First-principles data

Q: What does transition-state theory on rev-vdW-DF2//r2SCAN+rVV10 give for tricarbonyl(trimethylenemethane)ruthenium adsorbed on a full inhibitor layer of (dimethylamino)trimethylsilane (bound by SiMe3(NMe2) → SiC4H12N* + CH3*; 1.1 per nm²) on bare WC(0001) with an outermost W layer (0.88 nm² supercell) (remark: not checked against measurements; with estimated vibrations)?
A: The activation energy of non-dissociative desorption at 250 °C (Arrhenius) is 3.53 eV, the log10 of the rate coefficient for molecular desorption in s⁻¹ at 150 °C is -21.9, the log10 of the rate coefficient for molecular desorption in s⁻¹ at 250 °C is -13.8 and the log10 of the rate coefficient for molecular desorption in s⁻¹ at 350 °C is -8.4.

Task: estimate the transition-state theory on r2SCAN+rVV10 result for RuO4 adsorbed on a full inhibitor layer of butyltrihydroxysilane (bound by Si(nBu)(OH)3 → SiC4H11O3* + ½ H2; 5.6 per nm²) on clean TiN(100) (1.78 nm² supercell) (remark: not checked against measurements; with estimated vibrations).
Answer: activation energy of non-dissociative desorption at 250 °C (Arrhenius) 0.52 eV, log10 of the desorption prefactor of the molecularly adsorbed species in s⁻¹ at 250 °C 15.4, log10 of the rate coefficient for molecular desorption in s⁻¹ at 150 °C 9.2, log10 of the rate coefficient for molecular desorption in s⁻¹ at 250 °C 10.4 and log10 of the rate coefficient for molecular desorption in s⁻¹ at 350 °C 11.2

Task: estimate the transition-state theory on rev-vdW-DF2//r2SCAN+rVV10 result for tetrakis(dimethylamido)hafnium adsorbed on uncovered t-W2N(001), β-Mo2N prototype (1.46 nm² supercell) (remark: not checked against measurements; its electronic state is in doubt; the slab has a lower form).
Answer: activation energy of non-dissociative desorption at 250 °C (Arrhenius) 4.01 eV, log10 of the rate coefficient for molecular desorption in s⁻¹ at 150 °C -23.1, log10 of the rate coefficient for molecular desorption in s⁻¹ at 250 °C -14.0, log10 of the rate coefficient for molecular desorption in s⁻¹ at 350 °C -7.8 and log10 of the rate coefficient for molecular desorption in s⁻¹ at 450 °C -3.4

Task: estimate the transition-state theory on ωB97M-V//r2SCAN+rVV10 result for methoxo(methyl)bis(methylcyclopentadienyl)hafnium adsorbed on a-InGaZnO4 (6.9 OH/nm²) (1.16 nm² supercell) (remark: not checked against measurements; one patch of a glass that a learned potential made; the slab has a lower form).
Answer: activation energy of non-dissociative desorption at 250 °C (Arrhenius) 1.54 eV, log10 of the rate coefficient for molecular desorption in s⁻¹ at 150 °C 3.8, log10 of the rate coefficient for molecular desorption in s⁻¹ at 250 °C 7.3, log10 of the rate coefficient for molecular desorption in s⁻¹ at 350 °C 9.7 and log10 of the rate coefficient for molecular desorption in s⁻¹ at 450 °C 11.4